Calculated properties

compound & symmetry & case & method & remark & result \\
\hline
rhombohedral intermetallic Nb2W2Mo3 & R3m, rhombohedral & - & PBEsol & - & density of states within about 0.2 eV of the Fermi energy 0.804 states/eV per atom \\
CuTe & - & sheet, +3% biaxial strain in its plane & PBE & - & average nearest-neighbor distance 2.636 Å; height difference Δz between the highest and lowest atoms 3.724 Å; shortest Te–neighbor distance in the first coordination shell 2.636 Å; maximum first-shell Te–neighbour separation r_max 2.696 Å \\
TiSnSi2O8 & Pmmm & - & rigid-ion Morse (force field) & - & V/N 9.8 A^3/atom \\
tetragonal rubidium lutetium vanadium oxide RbLuV2O7 & P4/mmm, tetragonal & - & r2SCAN & - & magnetic moment 0.00 μB/atom \\
monoclinic ordered Ge0.5Si0.5O2 & C2, monoclinic & +4.5% uniaxial strain along [001], other dimensions held & PBE & - & calculated direct band gap 4.391 eV \\
tin disulfide & - & two-dimensional crystal & r2SCAN & - & calculated bandgap 1.90 eV \\
half-Heusler ScPtSb & F-43m & - & PBEsol & - & frequency of the lowest Γ-point optical mode (negative values denote imaginary frequencies) 159.1 cm⁻¹ \\
hexagonal tantalum vanadium nitride TaVN2 & P-6m2, hexagonal & at 6 GPa & PBEsol & - & density of states within about 0.2 eV of the Fermi energy 0.093 states/eV per atom \\
wurtzite Si0.5Ge0.5 & - & - & Tersoff (force field) & - & Hill shear modulus 56.95 GPa; Young's modulus (Voigt–Reuss–Hill average) 140.0 GPa; relative energy vs. the Imm2 polymorph 2.63 meV atom⁻¹; isotropic Poisson ratio (VRH) 0.230; H_V (empirical estimate) 8.599 GPa; longitudinal acoustic velocity (polycrystalline average) 6.424 km s⁻¹ \\
orthorhombic strontium tin zirconium oxide Sr2SnZrO6 & Amm2, orthorhombic & - & rigid-ion Morse (force field) & - & V/N 14.0 A^3/atom \\
SnGeSi10 & Cm & -2% biaxial strain in the (100) plane & r2SCAN & - & m_h* (harmonic average over directions) 0.210 m_0; strain-induced change in total energy 11.75 meV atom⁻¹; ⟨σ_∥⟩ (tension positive) -4.519 GPa \\
SbB7P8 & P-6m2 & - & vdW-DF-cx & doubtful: it includes the strain energy of another functional's geometry & enthalpy of formation 0.39 eV per atom \\
hexagonal bismuth monoselenide & P63/mmc, hexagonal & - & PBEsol & doubtful: it includes the strain energy of another functional's geometry & relative energy vs. the P-3m1 polymorph 155.3 meV atom⁻¹ \\
monoclinic ordered TiSi0.75Ge0.25 & P2/m, monoclinic & -0.8% uniaxial strain along [001] & PBE & - & density of states within about 0.2 eV of the Fermi energy 0.505 states/eV per atom \\
rhombohedral As6Ga2In5Sb & R3m, rhombohedral & - & PET-OMAD-S (machine-learned potential) & - & Hill shear modulus 24.77 GPa; Young's modulus (Voigt–Reuss–Hill average) 64.16 GPa; elastic stiffness constant C11 87.31 GPa; elastic stiffness constant C12 34.37 GPa; elastic stiffness constant C13 31.36 GPa; elastic stiffness constant C33 101.1 GPa \\
hafnium ditelluride & - & two-dimensional crystal & r2SCAN & doubtful & frequency of the lowest Γ-point optical mode (negative values denote imaginary frequencies) 75.54 cm⁻¹ \\